First-principles data

crystal	space group	case	functional	remark	result
MgNiIn5	P4/mmm	Ag substituting for Mg, 1 in 4	DFT-LDA	-	average DOS within approximately ±0.4 eV of the Fermi level 0.444 states/eV per atom
Sc6AsP2Sb3	C2/m	neutral Sb vacancy (site 1 of 2), 36-atom cell	GGA-PBEsol	-	average DOS within approximately ±0.4 eV of the Fermi level 0.369 states/eV per atom
Si₈CGe₇	Pm	substitutional gallium on the silicon site (Ga_Si) (site 4 of 8), 12.5% Ga	r2SCAN+SOC	-	average DOS within approximately ±0.4 eV of the Fermi level 0.143 states/eV per atom
CrTiCN	P1̄	neutral carbon-on-nitrogen antisite (C_N), 32-atom cell	HSE	doubtful: the result may owe much to the strain of another method's geometry	average DOS within approximately ±0.4 eV of the Fermi level 0.119 states/eV per atom; spin polarisation of the electronic states near the Fermi level -6.77 %; total magnetization of the cell 0.529 μ_B
mitrofanovite Pt₃Te₄	R3̄m	-	DFT-LDA	-	average DOS within approximately ±0.4 eV of the Fermi level 0.347 states/eV per atom
Hf2Se3	P21/m	neutral Se vacancy (5-fold site), 30-atom cell	GGA-PBEsol	doubtful: it relaxed to a cell whose proportions differ from the given one's by over 8%	average DOS within approximately ±0.4 eV of the Fermi level 0.503 states/eV per atom
Hf₂Rh	Fd3̄m	-	r²SCAN	-	average DOS within approximately ±0.4 eV of the Fermi level 0.810 states/eV per atom
Ta₈W	I4/mmm	neutral oxygen interstitial defect (Oᵢ), 27-atom cell	optPBE-vdW	-	average DOS within approximately ±0.4 eV of the Fermi level 1.016 states/eV per atom
BaCa₂Au₂	Cmc2₁	substitutional strontium on the barium site (Sr_Ba), 1 in 6	HSE	-	average DOS within approximately ±0.4 eV of the Fermi level 0.565 states/eV per atom
ZrRhCuZn	F222	-	GGA-PBEsol	-	average DOS within approximately ±0.4 eV of the Fermi level 0.618 states/eV per atom
ZnRu15Si16	Fm-3m	-	WC	-	average DOS within approximately ±0.4 eV of the Fermi level 0.226 states/eV per atom
CaRh₃Ga₂	P6/mmm	-	GGA-PBEsol	-	average DOS within approximately ±0.4 eV of the Fermi level 0.598 states/eV per atom
TaCo2	Fd-3m	Cr substituting for Co, 1 in 16	GGA-PBEsol	-	average DOS within approximately ±0.4 eV of the Fermi level 1.367 states/eV per atom; spin polarisation of the electronic states near the Fermi level -2.24 %
Ag₄Cu	I4/mmm	neutral missing silver atom (v_Ag) (next to 8 Ag and 4 Cu), 25-atom cell	HSEsol	-	average DOS within approximately ±0.4 eV of the Fermi level 0.232 states/eV per atom
Bi₃Se₄	R3̄m	-	r2SCAN+SOC	-	average DOS within approximately ±0.4 eV of the Fermi level 0.327 states/eV per atom
La2Ni2AsP	P-6m2	-	vdW-DF-cx	-	average DOS within approximately ±0.4 eV of the Fermi level 0.548 states/eV per atom
La₆RuIr₂Rh	R3	substitutional yttrium on the lanthanum site (Y_La) (site 2 of 2), 1 in 18	HISS	-	average DOS within approximately ±0.4 eV of the Fermi level 0.450 states/eV per atom
HfTa₂Nb₃C₆	P3m1	substitutional phosphorus on the carbon site (P_C) (site 5 of 6), 1 in 24	r²SCAN	-	average DOS within approximately ±0.4 eV of the Fermi level 0.286 states/eV per atom
MnFeNi6	P4/mmm	Co substituting for Ni (site 5 of 5), 4.17% Co	r²SCAN	-	average DOS within approximately ±0.4 eV of the Fermi level 0.528 states/eV per atom; spin polarisation of the electronic states near the Fermi level -42.20 %; total magnetization of the cell 44.19 μ_B; maximum local spin moment 3.633 μ_B
Ca₂Rh₄InGa₃	P4̄m2	neutral missing gallium atom (v_Ga) (5-fold site), 30-atom cell	r²SCAN	-	average DOS within approximately ±0.4 eV of the Fermi level 0.453 states/eV per atom
Rh3Pt4Pd	C2/m	-	r²SCAN	-	average DOS within approximately ±0.4 eV of the Fermi level 1.549 states/eV per atom
MgAu₇Al₂	Fmmm	substitutional silver on the gold site (Ag_Au) (11-fold site), 1 in 21	r²SCAN	-	average DOS within approximately ±0.4 eV of the Fermi level 0.282 states/eV per atom
B2 VRu	-	-	r²SCAN	-	average DOS within approximately ±0.4 eV of the Fermi level 1.572 states/eV per atom
HfCo₂Ga	P4/mmm	substitutional gold on the cobalt site (Au_Co), 1 in 16	vdW-DF3-opt2	doubtful: the average over energy may be far from the value at the Fermi level itself, and can even change the other way	average DOS within approximately ±0.4 eV of the Fermi level 0.771 states/eV per atom